First-principles data

Compound & Symmetry & Case & Method & Remark & Change of the cell's net moment with one H atom added [μB] \\
\hline
CsCl-type MgPd & Pm-3m & interstitial H & DFT-r2SCAN & - & 0.00 \\
Sc$_2$FeAl$_8$ & P4/mmm, no. 123 & H at an interstitial site & DFT-r2SCAN & - & 0.28 \\
SmCu4Be & P-6m2 & interstitial H & DFT-r2SCAN & 4f moments left out & 0.00 \\
cubic Zr$_3$N$_4$ & - & H at an interstitial site & DFT-r2SCAN & - & 0.00 \\
LuAg$_4$ & I4/m, no. 87 & H at an interstitial site & DFT-r2SCAN & - & 0.00 \\
HfVP & Pnma & interstitial H & DFT-r2SCAN & - & 0.00 \\